Simulation summary

Calculations on Sr2YSbO6 (P21/c) with r2SCAN with HSE06's edges yield a Φ<sub>Bn</sub> (Al(001) contact, r2SCAN with HSE06 band edges) of 2.22 eV and a hole injection barrier E<sub>F</sub> − E<sub>VBM</sub> at the junction with Al(001) (r2SCAN, HSE06-corrected band edges) of 3.55 eV.